Simulation summary

At the r2SCAN level, Hf2CuIn (P4/mmm) shows an ε_2 at 0.5 eV excluding the intraband (Drude) term of 85, an ε_2 at 0.75 eV excluding the intraband (Drude) term of 62, an ε_2 at 1 eV excluding the intraband (Drude) term of 39, an ε_2 at 1.25 eV excluding the intraband (Drude) term of 26, an ε_2 at 1.5 eV excluding the intraband (Drude) term of 30 and an ε_2 at 2 eV excluding the intraband (Drude) term of 15.
At the r²SCAN+U level, C2 Co1 O6 Sr1 (P-1, no. 2) shows a stiffness coefficient c45 of -0.2 GPa, a stiffness coefficient c46 of -15.4 GPa and a stiffness coefficient c56 of -18.5 GPa.
According to r²SCAN+U shifted to the HSE06 gap, Tl3Mn2SnF9 (P-3m1) has a direct optical absorption onset E_onset at 1 μm⁻¹ of 3.36 eV, a calculated absorption onset energy minus bandgap of 0.10 eV, a direct optical absorption onset E_onset at 10 μm⁻¹ of 3.78 eV, a direct absorption coefficient at 589 nm of 0.00 per μm and an ideal solar cell efficiency for a 0.5 μm thick absorber with direct absorption only of 1.8 %.
According to r²SCAN+rVV10, C10H10N4O2 (C2/c, no. 15) has a mean atomic volume of 8.8 Å³ per atom.